orthorhombic TiBr2I (#38), neutral point defect I_i, 32-atom simulation cell, with respect to the elemental phases
functional: rVV10
formation energy E_f: 0.89 eV

monoclinic Ga3In2P4As (#8), neutral point defect In_Ga (site 1 of 3), 30-atom simulation cell, with respect to the elemental phases
functional: PBEsol+D3(BJ)
remark: doubtful: it includes the strain energy of another functional's geometry
formation energy E_f: 0.18 eV

tetragonal Pd4La2Ge3As (#99), neutral point defect V_La (next to 4 As, 4 Ge and 8 Pd), 30-atom simulation cell, with respect to the elemental phases
functional: BEEF-vdW
remark: doubtful: it includes the strain energy of another functional's geometry
formation energy E_f: 4.20 eV

rhombohedral Al5GaSb6 (#146), neutral point defect Sb_Ga, 48-atom simulation cell, with respect to the elemental phases
functional: PBEsol
formation energy E_f: 1.54 eV

trigonal GdH3, neutral point defect V_H (5-fold site), 24-atom host supercell, Gd-rich regime
functional: PET-OMat-S (machine-learned potential)
formation energy E_f: -0.22 eV

Ba2ScSnO6 (Fm-3m), neutral Ba vacancy, 30-atom cell, from the pure elements
functional: r2SCAN
formation energy E_f: 10.47 eV

tetragonal Ni3CuY2Ge4 (#115), neutral point defect V_Ge (site 2 of 3), 30-atom simulation cell, with respect to the elemental phases
functional: SevenNet-l3i5 (machine-learned potential)
formation energy E_f: 1.41 eV

tetragonal BiIn2Pt9 (#123), neutral point defect V_Pt (site 2 of 4), 24-atom simulation cell, with respect to the elemental phases
functional: mBEEF
remark: doubtful: it includes the strain energy of another functional's geometry
formation energy E_f: 0.83 eV

trigonal Zn2CdS2Te (#156), neutral point defect V_Te, 24-atom simulation cell, with respect to the elemental phases
functional: r2SCAN+D3(BJ)
formation energy E_f: 3.29 eV

trigonal In2Ag3AuNi6 (#156), neutral point defect V_Ni (next to 2 Ag, 1 Au, 3 In and 4 Ni), 36-atom simulation cell, with respect to the elemental phases
functional: r2SCAN
formation energy E_f: 0.58 eV

orthorhombic Pd3Y4Ge (#25), neutral point defect H_i, 32-atom simulation cell, with respect to the elemental phases
functional: r2SCAN+SOC
remark: doubtful: it includes the strain energy of another functional's geometry
formation energy E_f: -0.55 eV

tetragonal ZnWNb14 (#123), neutral point defect V_Nb (site 2 of 5), 32-atom simulation cell, with respect to the elemental phases
functional: r2SCAN
formation energy E_f: 2.53 eV